Mo₂Y₂Ge₂C in C2/m was studied in r²SCAN, where its computed band gap equals 0.00 eV.

Sn₂GaLa₆ in P6̄2m was studied in GGA-PBEsol, where its volume equals 30.6 Å³/atom.

Within HSE, the (110) surface of CaSiN2 in I-42d (9.2 Å film) is found to have an ionization energy of 5.09 eV.

La substituting for Ca (LaCa) (next to 1 Ca, 12 Pt and 3 Sr) in Pt₈Ca₃Sr in Cm (1 in 9) was studied in HSE, where its substitution energy equals -0.69 eV.